* Mn2AlO6 [P-31m]: hybrid DFT (HSE06) calculated E_gap 0.51 eV